formula	space group	case	experimental value	method	computed minimum direct band gap [eV]
In₃S₆Sc(010) slab	P2₁/m	d_slab = 5.7 Å	-	HISS	2.460
Pb₃Se₄Sn₂Te(112̄0) slab	R3m	d_slab = 6.5 Å	-	HSE	0.976
antifluorite CMg₂(111) slab	-	d_slab = 12.5 Å	-	GW (G0W0@r2SCAN)	1.655
Cs2PdBi2	Cmcm	-	-	HSE	1.279
ordered Si₀.₅Ge₀.₅O₂(010) slab	Cmmm	d_slab = 6.1 Å	-	PBEsol+D3(BJ)	2.421
ordered HfS₀.₂Se₁.₈	Cm	-	-	HSE06+D3(BJ)	1.365
MgS₂SeZn₂(100) slab	Imm2	d_slab = 5.8 Å	-	HSE	3.324
GeO₂(100) slab	Pna2₁	d_slab = 5.2 Å	bulk GeO2 (rutile, P42/mnm): band gap 4.68 eV	r²SCAN	4.203
As₂PtRb₂	Cmcm	-	-	HSE	1.334
AgCl₆Rb₂Rh	-	(101̄0) surface slab, film thickness ~12 Å, plane indexed on the ordered lattice	-	HSE	3.044
AgFRaS	P4/nmm	-	-	HSE	2.250
Cd₂Cs₂SnTe₄(010) slab	C2/m	d_slab = 7.0 Å	-	MS-PBEl	0.922